Calculated properties

When plattnerite (O₂Pb) is calculated with sX-LDA, the calculated occupied-unoccupied gap is 0.000 eV.
When the Y_{Hf} defect in a sheet of Hf₃S₄Se₂ (1 in 12) is calculated with DFT-HSE06, the calculated occupied-unoccupied gap is 0.000 eV.
We ran SG4 on the Sn_{Sb} defect in AlSbTe₃ (P1̄) (1 in 6) and found that its calculated occupied-unoccupied gap is 0.000 eV.
When the Ag_{Cd} defect (site 2 of 2) in AlBiCd₂O₆ (R3) (1 in 8) is calculated with DFT-HSE06, the calculated occupied-unoccupied gap is 1.169 eV, the total spin moment per cell is 1 Bohr magnetons and the maximum local spin moment is 0.505 Bohr magnetons.
When the Lu_{Sr} defect in antiperovskite OSnSr₃ (4.17% Lu) is calculated with DFT (LDA), the calculated occupied-unoccupied gap is 0.000 eV.
When a neutral Se-on-S antisite in Hg4SSe3 (Pmm2) (32-atom cell) is calculated with DFT (LDA), the calculated occupied-unoccupied gap is 0.000 eV.
When the v_{Ga}× defect (next to 4 As) in ordered GaAs₀.₇₅Sb₀.₂₅ (Pmm2) (32-atom cell) is calculated with DFT-PBEsol, the calculated occupied-unoccupied gap is 0.000 eV.
We ran DFT-HSE06 on NbO₁₀VW₂ (P4mm) and found that its calculated occupied-unoccupied gap is 0.841 eV and its maximum local spin moment is 0.984 Bohr magnetons.